MoS2, sheet, under -2.4% of biaxial strain in its plane
functional: DFT-PBE
IP: 5.84 eV

HfZr3Se8 in P-3m1, sheet, 2 layers
functional: rev-vdW-DF2
conduction band minimum below the vacuum level: 5.42 eV

CdSnO3 (cadmium metastannate) in No. 12
functional: DFT-PBEsol
remark: doubtful: it includes the strain energy of another functional's geometry
formation energy: -1.30 eV per atom

Y2In2AlN5 in No. 44
functional: DFT (LDA)
remark: doubtful: it includes the strain energy of another functional's geometry
formation energy: -1.05 eV per atom

(100) Ge4Si surface in No. 12, film thickness: 17.2 Å, termination: H
functional: SevenNet-0 (machine-learned potential)
γ (relative to bulk and molecular H2): 0.252 J/m2

Al4PAs3 in Amm2
functional: GFN1-xTB (tight binding)
transverse acoustic velocity vT in polycrystalline form: 2.945 km s⁻¹
Debye temperature derived from elastic moduli: 352.3 K

RhTaO4 in I41md, (110) surface, 9.5 Å film
functional: DFT (LDA)
remark: doubtful: it includes the strain energy of another functional's geometry
surface formation energy: 1.81 J/m2

Hf3ZrO8 in No. 25, Sc substituting for Hf (ScHf) (site 2 of 2), site fraction 1/6
functional: revPBE
theoretical max. energy gap near EF: 4.384 eV
theoretical gap between the highest occupied and lowest unoccupied levels: 0.000 eV